First-principles data

Hf3Pt2PdZnIn2 [Amm2, No. 38]
functional: r²SCAN+SOC
DOS near EF (about ±0.2 eV): 0.262 states/eV per atom

CsBr2 [I4/mmm], (110) surface, 10.3 Å film
functional: MS1
VBM depth below vacuum: 5.8 eV

IrPt2CuAl8 [C222, No. 21]
functional: PBEsol
DOS near EF (about ±0.4 eV): 0.413 states/eV per atom

Ba5Sr3Ca2Zn2 [Imm2, No. 44]
functional: PET-OMat-S (machine-learned potential)
ΔHf: -0.1 eV per atom